DFT results

With HSE, we obtain for TlLiCl$_{2}$ in Cmcm an E$_{form}$ of -1.51 eV/atom.

Calculations on Zn$_{2}$Ba$_{2}$O$_{2}$SeTe in P3m1 with r²SCAN yield an E$_{form}$ of -1.90 eV/atom.

Calculations on TiV2Ru in F-43m with GGA-PBEsol yield an E$_{form}$ of -0.29 eV/atom.

With HSE, we obtain for PtNiSi in F-43m (remark: doubtful: it includes the strain energy of another functional's geometry) an E$_{form}$ of -0.67 eV/atom.